First-principles data

* Au3SO4F [P-43m]: PBEsol density of states within about 0.2 eV of the Fermi level 0.424 states/eV per atom
* TiPt2CoGe2 [P-6m2, no. 187]: MS1 density of states within about 0.2 eV of the Fermi level 0.546 states/eV per atom, spin polarisation near the Fermi level 5.58 %, largest spin moment on one atom 1.605 μB
* Ti5Nb4Al [P4/mmm, no. 123]: HSE12 (remark: doubtful: it relaxed to a cell whose proportions differ from the given one's by over 8%) density of states within about 0.2 eV of the Fermi level 0.789 states/eV per atom
* MnNi2InN [P4/mmm]: r²SCAN density of states within about 0.2 eV of the Fermi level 0.417 states/eV per atom, spin polarisation near the Fermi level -38.19 %, largest spin moment on one atom 3.361 μB
* BaNbP2 [R-3m, no. 166]: optB88-vdW density of states within about 0.2 eV of the Fermi level 0.643 states/eV per atom, mean Fermi velocity 3.631 10⁵ m/s
* Co2Pt3Ni2 [Cm, no. 8]: r²SCAN density of states within about 0.2 eV of the Fermi level 0.926 states/eV per atom, spin polarisation near the Fermi level -64.59 %, largest spin moment on one atom 2.053 μB
* NbW2AgAl5 [C2, no. 5], biaxially strained by -1% in the (100) plane: r²SCAN density of states within about 0.2 eV of the Fermi level 0.513 states/eV per atom, energy relative to the unstrained cell 1.743 meV/atom, mean in-plane stress, positive in tension -1.703 GPa
* Pd5ZnBi [P4/mmm, no. 123]: MS0 density of states within about 0.2 eV of the Fermi level 0.542 states/eV per atom